Calculations on As-site Sb in cubic gallium arsenide (charge state 0, 1×10²⁰ defects per cm³) with r2SCAN + T-matrix and Boltzmann transport (remark: this method missed its lab check) yield a mean phonon-defect scattering rate from the force-constant change alone (0.5 THz) of 0.0012 ns⁻¹, a mean phonon-defect scattering rate from the force-constant change alone (1 THz) of 0.026 ns⁻¹, a mean phonon-defect scattering rate from the force-constant change alone (1.5 THz) of 0.29 ns⁻¹, a mean phonon-defect scattering rate from the force-constant change alone (2 THz) of 4.1 ns⁻¹, a mean phonon-defect scattering rate from the force-constant change alone (3 THz) of 6.6 ns⁻¹ and a mean phonon-defect scattering rate from the force-constant change alone (4 THz) of 0.38 ns⁻¹.
With r2SCAN + T-matrix and Boltzmann transport, we obtain for B-site Ga in c-boron nitride (charge state 0, 1×10²⁰ defects per cm³) (remark: this method missed its lab check) a mean phonon-defect scattering rate from the force-constant change alone (3 THz) of 0.041 ns⁻¹, a mean phonon-defect scattering rate from the force-constant change alone (4 THz) of 0.14 ns⁻¹, a mean phonon-defect scattering rate from the force-constant change alone (6 THz) of 0.83 ns⁻¹, a mean phonon-defect scattering rate from the force-constant change alone (8 THz) of 3.6 ns⁻¹, a mean phonon-defect scattering rate from the force-constant change alone (12 THz) of 47 ns⁻¹ and a mean phonon-defect scattering rate from the force-constant change alone (16 THz) of 100 ns⁻¹.
Calculations on W on Ga's site in ZnInGaO4 in R3m (ordered model, charge +3, no free-carrier scattering, 1e20 defects/cm³) with r2SCAN + T-matrix and Boltzmann transport (remark: this method missed its lab check on dopants that give free carriers; the defect's scattering is probably a little low; the real, disordered material conducts heat much less well) yield a mean phonon-defect scattering rate from the force-constant change alone (0.5 THz) of 0.025 ns⁻¹, a mean phonon-defect scattering rate from the force-constant change alone (1 THz) of 0.35 ns⁻¹, a mean phonon-defect scattering rate from the force-constant change alone (1.5 THz) of 1.8 ns⁻¹, a mean phonon-defect scattering rate from the force-constant change alone (2 THz) of 8.2 ns⁻¹, a mean phonon-defect scattering rate from the force-constant change alone (3 THz) of 71 ns⁻¹ and a mean phonon-defect scattering rate from the force-constant change alone (4 THz) of 90 ns⁻¹.
Calculations on Ni on Ga's site in beta-Ga2O3 in C2/m (octahedral Ga site, charge -1, 2 unpaired electrons, no free-carrier scattering, 1e20 defects/cm³) with r2SCAN + T-matrix and Boltzmann transport (remark: this method missed its lab check on dopants that give free carriers; the defect's scattering is probably a little low; leaves out scattering by the defect's spin or reorientation) yield a mean phonon-defect scattering rate from the force-constant change alone (1.5 THz) of 0.21 ns⁻¹, a mean phonon-defect scattering rate from the force-constant change alone (2 THz) of 0.76 ns⁻¹, a mean phonon-defect scattering rate from the force-constant change alone (3 THz) of 3.5 ns⁻¹, a mean phonon-defect scattering rate from the force-constant change alone (4 THz) of 13 ns⁻¹ and a mean phonon-defect scattering rate from the force-constant change alone (6 THz) of 23 ns⁻¹.